U(C2O4)2·2H2O in C2/c | r2SCAN+rVV10 | formation energy: -1.53 eV/atom